Computed values

| Crystal | Symmetry | Functional | Result |
|---|---|---|---|
| SrInAl intermetallic | Pnma | DFT (r2SCAN) | fraction of incident solar radiation absorbed by a flat surface 43 %; plasmonic figure of merit −ε′/ε″ at 300 nm 1.24; R at 300 nm 66 %; visible light transmittance of a film 10 nm thick 14 % |
| Pt2PdSi | Cmcm | DFT (r2SCAN) | fraction of incident solar radiation absorbed by a flat surface 39 %; plasmonic figure of merit −ε′/ε″ at 633 nm 0.20; R at 633 nm 58 %; visible light transmittance of a film 10 nm thick 26 %; variation of reflectance R with polarisation at 633 nm 11 points; mean imaginary relative permittivity ε″ due to interband transitions in the 800–2500 nm range 30.2 |
| SrSnBi2 intermetallic | P4/mmm | DFT (r2SCAN) | fraction of incident solar radiation absorbed by a flat surface 22 %; plasmonic figure of merit −ε′/ε″ at 532 nm 1.45; R at 532 nm 77 %; visible light transmittance of a film 10 nm thick 26 %; variation of reflectance R with polarisation at 532 nm 3 points |
| antiperovskite SrPt3P | - | DFT (r2SCAN) | fraction of incident solar radiation absorbed by a flat surface 45 %; plasmonic figure of merit −ε′/ε″ at 532 nm 0.13; R at 532 nm 57 %; visible light transmittance of a film 10 nm thick 21 %; variation of reflectance R with polarisation at 532 nm 8 points; ω_p,mid/ω_p,max (principal values) 0.86 |
| Zr4NCl6 | P-3m1 | r2SCAN+rVV10 | fraction of incident solar radiation absorbed by a flat surface 64 %; plasmonic figure of merit −ε′/ε″ at 633 nm 0.00; R at 633 nm 33 %; visible light transmittance of a film 10 nm thick 37 %; variation of reflectance R with polarisation at 633 nm 13 points; ω_p,mid/ω_p,max (principal values) 1 |
| shandite-type Ni3Sn2S2 | - | r2SCAN+rVV10 | fraction of incident solar radiation absorbed by a flat surface 47 %; plasmonic figure of merit −ε′/ε″ at 1064 nm 0.00; R at 1064 nm 55 %; visible light transmittance of a film 10 nm thick 34 %; variation of reflectance R with polarisation at 1064 nm 18 points; ω_p,mid/ω_p,max (principal values) 1 |
| RbRh2Bi2 intermetallic | I4/mmm | r2SCAN+rVV10 | fraction of incident solar radiation absorbed by a flat surface 57 %; plasmonic figure of merit −ε′/ε″ at 1550 nm 0.20; R at 1550 nm 42 %; variation of reflectance R with polarisation at 1550 nm 39 points |
| CaRhSi | Pnma | DFT (r2SCAN) | fraction of incident solar radiation absorbed by a flat surface 48 %; plasmonic figure of merit −ε′/ε″ at 633 nm 0.22; R at 633 nm 52 %; visible light transmittance of a film 10 nm thick 39 %; variation of reflectance R with polarisation at 633 nm 17 points; mean imaginary relative permittivity ε″ due to interband transitions in the 800–2500 nm range 27.3 |